First-principles data

The recoil ejection of H from the surface of silicon (111) terminated by hydrogen on each top silicon atom, then given 1.7 more hydrogen atoms per nm² (3.591 eV H recoil perpendicular to and away from the surface, outermost site, 1 H–Si surface bond, cell area 1.15 nm², 0 K, one run) was studied in r²SCAN molecular dynamics, where its potential energy change ΔV at 2.18 fs along the trajectory equals 1.13 eV, its potential energy change ΔV at 5.09 fs along the trajectory equals 2.50 eV, its potential energy change ΔV at 9.58 fs along the trajectory equals 3.10 eV and its potential energy change ΔV at 14.97 fs along the trajectory equals 3.32 eV. The recoil ejection of HfCl from the surface of a-HfO2 with OH at 6.7 per nm², then chlorine-substituted (Cl for OH, 6.7 per nm²) (HfCl launched outward along the surface normal with 15.26 eV, all its atoms moving at one velocity, 2 Hf-O and 3 Hf-Cl surface bonds, Hf 2.37 Å below the highest atom, 1.19 nm² cell at 0 K, single run) was studied in r²SCAN molecular dynamics (remark: a learned potential made the glass), where its potential energy change ΔV at 15.14 fs along the trajectory equals 1.58 eV, its potential energy change ΔV at 31.43 fs along the trajectory equals 4.14 eV, its potential energy change ΔV at 48.28 fs along the trajectory equals 6.03 eV, its potential energy change ΔV at 68.64 fs along the trajectory equals 7.00 eV, its potential energy change ΔV at 95.64 fs along the trajectory equals 8.54 eV and its potential energy change ΔV at 126.54 fs along the trajectory equals 10.47 eV. The recoil ejection of H2O from the surface of α-quartz SiO2(0001), initially bare and closed by siloxane bridges, with 7.0 HF per nm² added (non-covalently held H2O, kicked as one body along the outward normal with 0.8502 eV, O depth 0.60 Å from the topmost atom, 1.44 nm² cell, 0 K, one trajectory) was studied in r²SCAN molecular dynamics (remark: may be off, as the trajectory didn't conserve energy well), where its potential energy change ΔV at 17.8 fs along the trajectory equals 0.13 eV, its potential energy change ΔV at 37.3 fs along the trajectory equals 0.33 eV, its potential energy change ΔV at 59.8 fs along the trajectory equals 0.49 eV and its potential energy change ΔV at 85.3 fs along the trajectory equals 0.59 eV. The recoil ejection of Si from the surface of reconstructed NH2- and NH-terminated amorphous Si3N4 surface with 3.4 HF/nm² added (kick along the outward normal to the Si atom and not to its ligands, which has 3 Si-N and 1 Si-F bonds to the surface or its ligands and lies 2.02 Å below the highest atom, 1.16 nm² cell at 0 K, one trajectory after a recoil of 19.0 eV) was studied in r²SCAN molecular dynamics (remark: a learned potential made the glass), where its potential energy change ΔV at 11.15 fs along the trajectory equals 7.59 eV, its potential energy change ΔV at 23.89 fs along the trajectory equals 11.37 eV, its potential energy change ΔV at 38 fs along the trajectory equals 13.63 eV, its potential energy change ΔV at 54.08 fs along the trajectory equals 12.94 eV, its potential energy change ΔV at 72.73 fs along the trajectory equals 13.05 eV and its potential energy change ΔV at 91.89 fs along the trajectory equals 15.61 eV. Within r²SCAN molecular dynamics, the recoil ejection of GeCl from the surface of Si0.5Ge0.5(100)-(2×1), with one Cl on each dimer atom (kick along the outward normal to the group GeCl as a whole, which has 3 Ge-Si bonds to the surface and whose Ge lies 2.09 Å below the highest atom, 1.22 nm² cell at 0 K, one trajectory after a recoil of 7.903 eV) is found to have a potential energy change ΔV at 163.48 fs along the trajectory of 5.96 eV and a potential energy change ΔV at 211.18 fs along the trajectory of 6.27 eV. One impact of a neutral 35 eV Ar atom on reconstructed a-Al2O3 surface with F (at normal incidence onto a 0 K slab, aimed 0.1 Å from the highest Al, flight line 0.84 Å from F (1.3 Å above the top) and 0.10 Å from Al (at the top), depth below the top host atom, heights above it negative) was studied in r²SCAN molecular dynamics (remark: one trajectory, not a mean; a learned potential made the glass), where its potential energy change ΔV at 31.2 fs along the trajectory equals 8.53 eV, its potential energy change ΔV at 46.4 fs along the trajectory equals 11.10 eV, its potential energy change ΔV at 66.8 fs along the trajectory equals 16.30 eV, its potential energy change ΔV at 93.5 fs along the trajectory equals 18.31 eV, its potential energy change ΔV at 118.8 fs along the trajectory equals 16.26 eV and its potential energy change ΔV at 142.5 fs along the trajectory equals 16.36 eV. Within r²SCAN molecular dynamics, the recoil ejection of O from the surface of initially clean Al(111) with 14.5 O atoms added per nm² (PKA: outermost O with 3 O–Al bonds to the surface, E_PKA = 11.43 eV, direction: outward normal, cell: 0.83 nm², temperature: 0 K, one trajectory) is found to have a potential energy change ΔV at 4.69 fs along the trajectory of 1.56 eV, a potential energy change ΔV at 10.04 fs along the trajectory of 4.52 eV, a potential energy change ΔV at 15.58 fs along the trajectory of 6.51 eV, a potential energy change ΔV at 24.03 fs along the trajectory of 7.67 eV, a potential energy change ΔV at 34.04 fs along the trajectory of 8.49 eV and a potential energy change ΔV at 43.59 fs along the trajectory of 9.08 eV. Within r²SCAN molecular dynamics, the recoil ejection of TiO from the surface of bare TiN(100) modified by O replacing N (2.8 per square nanometre) (outward-normal kick to the whole TiO group incl. shared ligands, 3 Ti-N, 1 Ti-O and 4 O-Ti bonds to the surface, Ti 0.22 Å below the highest atom, 0.71 nm² cell, 0 K, one trajectory, 11.07 eV recoil) is found to have a potential energy change ΔV at 103.59 fs along the trajectory of 8.25 eV and a potential energy change ΔV at 128.36 fs along the trajectory of 8.64 eV. The recoil ejection of WH from the surface of initially clean W(110) with 3.5 H atoms added per nm² (WH incl. shared ligands, outward surface-normal recoil of 10.88 eV (one trajectory), 10 W-W and 2 H-W surface bonds, W 1.06 Å below the top atom, 0.85 nm² cell, 0 K) was studied in r²SCAN molecular dynamics, where its potential energy change ΔV at 16.19 fs along the trajectory equals 1.18 eV, its potential energy change ΔV at 31.59 fs along the trajectory equals 2.64 eV, its potential energy change ΔV at 51.39 fs along the trajectory equals 4.46 eV, its potential energy change ΔV at 71.19 fs along the trajectory equals 6.19 eV, its potential energy change ΔV at 97.04 fs along the trajectory equals 7.74 eV and its potential energy change ΔV at 131.55 fs along the trajectory equals 9.05 eV. Within r²SCAN molecular dynamics, the recoil ejection of MoS from the surface of initially clean Mo(110) with 4.8 S atoms added per nm² (collective kick of the MoS unit (shared ligands in) along the surface normal, outward, 10 Mo–Mo, 1 Mo–S and 2 S–Mo bonds to the surface, Mo at −1.74 Å relative to the highest atom, 0.84 nm² cell, 0 K, one 11.47 eV trajectory) is found to have a potential energy change ΔV at 13.99 fs along the trajectory of 1.64 eV, a potential energy change ΔV at 27.81 fs along the trajectory of 3.26 eV, a potential energy change ΔV at 42.6 fs along the trajectory of 4.70 eV, a potential energy change ΔV at 59.45 fs along the trajectory of 5.81 eV, a potential energy change ΔV at 79.73 fs along the trajectory of 7.30 eV and a potential energy change ΔV at 105.84 fs along the trajectory of 8.24 eV. Within r²SCAN molecular dynamics, one impact of a neutral 25 eV Kr atom on GaN(0001) carrying 3 Cl per 4 outermost Ga (projectile launched perpendicular to the surface, aimed to miss chlorine at height 1.8 Å by 1.42 Å and gallium at depth 0.1 Å by 0.16 Å, 0 K substrate, negative depths lie above the highest host atom) (remark: one trajectory, not a mean) is found to have a potential energy change ΔV at 1.3 fs along the trajectory of -0.03 eV, a potential energy change ΔV at 9.8 fs along the trajectory of 0.06 eV, a potential energy change ΔV at 18.4 fs along the trajectory of 0.84 eV, a potential energy change ΔV at 27.1 fs along the trajectory of 3.55 eV, a potential energy change ΔV at 38.2 fs along the trajectory of 6.14 eV and a potential energy change ΔV at 51.4 fs along the trajectory of 7.97 eV. The recoil ejection of CuCl from the surface of initially clean Cu(111) with 9.1 Cl atoms added per nm² (collective kick of the CuCl unit (shared ligands in) along the surface normal, outward, 9 Cu–Cu, 2 Cu–Cl and 2 Cl–Cu bonds to the surface, Cu at −1.60 Å relative to the highest atom, 0.66 nm² cell, 0 K, one 5.297 eV trajectory) was studied in r²SCAN molecular dynamics, where its potential energy change ΔV at 16.43 fs along the trajectory equals 0.57 eV, its potential energy change ΔV at 33.85 fs along the trajectory equals 1.12 eV, its potential energy change ΔV at 54.49 fs along the trajectory equals 1.14 eV, its potential energy change ΔV at 76.49 fs along the trajectory equals 1.83 eV, its potential energy change ΔV at 97.16 fs along the trajectory equals 2.15 eV and its potential energy change ΔV at 120.81 fs along the trajectory equals 2.70 eV. One impact of a neutral 25 eV Ar atom on adsorbate-free MgO(100) (perpendicular impact 0.1 Å from the topmost atom (O), trajectory 0.09 Å from O at the top and 0.10 Å from Mg at −2.1 Å relative to the top, substrate T = 0 K, depth referenced to the highest host atom, negative values above it) was studied in r²SCAN molecular dynamics (remark: the total energy wasn't well conserved; one trajectory, not a mean), where its potential energy change ΔV at 1.2 fs along the trajectory equals -0.03 eV, its potential energy change ΔV at 7.1 fs along the trajectory equals 0.09 eV, its potential energy change ΔV at 13.1 fs along the trajectory equals 1.23 eV, its potential energy change ΔV at 19.4 fs along the trajectory equals 6.72 eV, its potential energy change ΔV at 22.4 fs along the trajectory equals 9.18 eV and its potential energy change ΔV at 30 fs along the trajectory equals 15.57 eV.